DFT results

According to HSE06, tetragonal Ta2Si (space group P4/nmm, no. 129) has a mean density of states in a window of roughly ±0.2 eV centred on EF of 0.357 states/eV per atom.